First-principles data

1. rhombohedral Li2Si (R-3m, #166), neutral interstitial lithium, Si-rich environment, 24 atoms per supercell: DFT (PBEsol) formation energy -0.39 eV
2. Cd4S3Se (P-43m), neutral Se vacancy, 32-atom cell, from the pure elements: PET-OMAD-S (machine-learned potential) formation energy 2.66 eV